Simulation summary

With HSE03, we obtain for CaLaMn4Ge4 (P4/mmm) a calculated band gap of 0.00 eV. Calculations on VMn2Si (P4/mmm) (biaxially strained by +3% in the (001) plane) with WC yield a calculated band gap of 0.00 eV. With LDA, we obtain for RuWMoO8 (Cm) (biaxially strained by -0.75% in the (100) plane) a calculated band gap of 0.00 eV. Calculations on YNiAl3 (Pnma) (uniaxially strained by +1.5% along [010]) with PBEsol yield a calculated band gap of 0.00 eV.